Crystal; Symmetry; Case; Theory; Remark; Result
HfPtS2Se2; Imm2; (110) surface, 5.3 Å film; DFT (PBE); -; electron affinity (EA) 5.27 eV
CdAu2Ca; -; (110)-cut slab, thickness ≈ 7 Å; optB86b-vdW; doubtful; average DOS within approximately ±0.2 eV of the Fermi level 0.426 states/eV per atom
orthorhombic Ga; Cmce; (010)-oriented surface, 7.7 Å thick; MS2; doubtful; average DOS within approximately ±0.2 eV of the Fermi level 0.429 states/eV per atom
ZnZrHf; -; (110)-cut slab, about 9 Å thick, with cadmium in place of the outermost zinc; RPBE; -; average DOS within approximately ±0.2 eV of the Fermi level 0.923 states/eV per atom
orthorhombic AlH3; Pnnm; (010)-oriented surface, 7.3 Å thick; revPBE+D3(BJ); doubtful: the cells may differ in a second way, such as a distortion that only some of them made, so their differences needn't come from the stated change; ionisation energy 6.96 eV
orthorhombic TiGeSi; F222; (110)-oriented surface, 8.5 Å thick; RPBE; doubtful: it includes the strain energy of another functional's geometry; surface energy per unit area 1.66 J m-2
rhombohedral PbSiCS; R3m; atomically thin sheet, thickness 1 layer; DFT (r2SCAN); doubtful: it includes the strain energy of another functional's geometry; formation enthalpy 0.36 eV atom⁻¹
monoclinic IrCo3Mn4Si4; Pm; -; DFT (LDA); -; formation enthalpy -0.42 eV atom⁻¹
monoclinic Zn4SSeTe2; Cm; -; Stillinger-Weber (force field); -; atomic volume 24.9 A^3/atom
trigonal ZnHgMgTe3; P3m1; -; DFT (PBEsol); -; atomic volume 31.9 A^3/atom
cubic LaB6; Pm-3m; (110)-oriented surface, 5.8 Å thick; DFT (LDA); doubtful: it includes the strain energy of another functional's geometry; surface energy per unit area 3.20 J m-2
rhombohedral VCu3Se3S; R3m; -; DFT (PBE); -; formation enthalpy -0.53 eV atom⁻¹